DFT results

Formula	Space group	Method	Formation energy from the elements [eV/atom]
tetragonal indium orthoniobate	I4_1/a	RPA@r²SCAN	-2.4